Calculated properties

According to rev-vdW-DF2, 4L-MoS2 in the AbA-BcB-AbA-BcB configuration (sites labeled bottom to top, uppercase for anions, carriers induced equally by top and bottom gates, Fermi-Dirac occupations at 300 K, frozen geometry) (remark: not checked against measurements) has a fraction of holes in layer 3 from the bottom at p = 1×10¹³ cm⁻² of 0.35, a fraction of holes in layer 4 from the bottom at p = 1×10¹³ cm⁻² of 0.12, a fraction of holes in layer 1 from the bottom at p = 0.3×10¹³ cm⁻² of 0.11, a fraction of holes in layer 2 from the bottom at p = 0.3×10¹³ cm⁻² of 0.43, a fraction of holes in layer 3 from the bottom at p = 0.3×10¹³ cm⁻² of 0.36 and a fraction of holes in layer 4 from the bottom at p = 0.3×10¹³ cm⁻² of 0.10. At the rev-vdW-DF2 level, 4L-WS2 with an AbA–BcB–CaC–AbA stacking sequence (sites labeled bottom to top, uppercase for anions, carriers induced equally by top and bottom gates, Fermi-Dirac occupations at 300 K, frozen geometry) (remark: not checked against measurements) shows a fraction of holes in layer 3 from the bottom at p = 1×10¹³ cm⁻² of 0.45, a fraction of holes in layer 4 from the bottom at p = 1×10¹³ cm⁻² of 0.20, a fraction of holes in layer 1 from the bottom at p = 0.3×10¹³ cm⁻² of 0.05, a fraction of holes in layer 2 from the bottom at p = 0.3×10¹³ cm⁻² of 0.28, a fraction of holes in layer 3 from the bottom at p = 0.3×10¹³ cm⁻² of 0.48 and a fraction of holes in layer 4 from the bottom at p = 0.3×10¹³ cm⁻² of 0.20.